Simulation summary

formula	symmetry	case	method	average lattice thermal conductivity at 300 K for a grain size of 20 nm (BTE, HSE06, atomic mass of one element changed) [W/m·K]
AlN	F-43m	temperature: 300, grain: 20, mass of: Al, mass: 40.1	Boltzmann equation in the hybrid HSE06, with Al's mass set to 40.1	31.43